DFT results

[r²SCAN on r²SCAN+rVV10 geometries] hydroxylated α-Al2O3(0001), with 15.3 bridging OH per nm², Br atom (in Br5Ta; bonded to Ta; accepting 2 H bonds from O; one of 5 alike) of reacted TaBr5 (turned into Br5HOTa (with OH from the slab, with no bond to the surface)), coverage 0.73 per nm² (remark: other products may be lower): Bader charge of Br (ground state) = -0.54 e, Bader charge of Br (with the core hole, counting its charge) = 0.08 e, adsorbate's gain of Bader electrons with the core hole (which overstates the charge transfer) = 0.13, range of the initial-state Br 3d5/2 shifts over the like atoms (highest less lowest) = 0.50 eV
[r²SCAN] OsAl [Pm-3m, No. 221], point defect Br_i, most stable position, Br coordination: 2 Al + 4 Os: Bader charge of Br = -0.76 e, Bader volume of Br = 15.2 Å³
[r²SCAN] Mo3Si [Pm-3n, No. 223], point defect Br_i, preferred site, Br with 1 Si and 3 Mo as neighbors, host Si displaced from regular lattice positions: Bader charge of Br = -0.95 e, Bader volume of Br = 15.6 Å³
[r²SCAN on r²SCAN+rVV10 geometries] pristine In0.5Ga0.5As (110) facet, Br atom (bonded to In of the surface) of reacted HBr (split into Br (on In) and H (on As)), adsorbate coverage of 0.69 per nm² (remark: the alloy is an ordered stand-in; other products may be lower): Bader charge of Br (ground state) = -0.61 e, Bader charge of Br (with the core hole, counting its charge) = 0.07 e, adsorbate's gain of Bader electrons with the core hole (which overstates the charge transfer) = 0.32
[r²SCAN on r²SCAN+rVV10 geometries] bare TiN(100), Br atom (in Br3Si; bonded to Si) of reacted SiBr4 (split into Br3Si (on Ti) and Br (on Ti)), coverage 0.86 per nm² (remark: other products may be lower; a charge-transfer final state, so the main line may lie higher): Bader charge of Br (with the core hole, counting its charge) = -0.03 e, adsorbate's gain of Bader electrons with the core hole (which overstates the charge transfer) = 0.60
[r²SCAN] RhSi [Pnma, No. 62], diffusion of interstitial Br, equilibrium configuration Br replacing Si (host Si ejected), highest transition state on the [010] path, 2 Rh and 3 Si nearest neighbours, Si sublattice displaced off ideal sites: Bader charge of Br = -0.35 e, Bader volume of Br = 17.2 Å³